Calculated properties

Si-substituted InP (F-43m, P-site dopant fraction 6.25%, dopant concentration 1.2×10²¹ cm⁻³), dopants: neutral and periodic, lattice: undoped r2SCAN+rVV10, site symmetry: -43m | r²SCAN (remark: not checked against measurements) | average distance from Si to its nearest neighbors 2.545 Å | Si displacement from the substitutional site 0.00 Å | average first-nearest-neighbor (1NN) distance at the host site prior to substitution 2.549 Å